Q: What does DFT-r2SCAN give for ZrRuSi (space group Pnma, #62)?
A: The ΔEf is -0.99 eV per atom.

Q: What does DFT (LDA) give for Hf3NbO8 (space group Cmmm, #65)?
A: The ΔEf is -3.52 eV per atom.

Task: estimate the PET-MAD-S 1.6+D3(BJ) (machine-learned potential) result for Ag2BiSbS2Cl4 (space group Amm2).
Answer: ΔEf -0.76 eV per atom

Task: estimate the rMS-RPBEl result for HfNb3Co8Ru4 (space group Pm-3m, #221) (remark: doubtful: it includes the strain energy of another functional's geometry).
Answer: ΔEf -0.02 eV per atom